formula & case & theory & remark & surface segregation energy from a substitutional site in bulk Ru, solute at its most stable site on either fracture surface (negative if bound) [eV] \\
\hline
Al impurity at the (10$\bar{1}$1) symmetric tilt boundary with [1$\bar{2}$10] tilt axis in hexagonal close-packed Ru & solute concentration at the boundary of 1 atom/0.66 nm² & DFT (r2SCAN) & not checked against measurements & -1.12 \\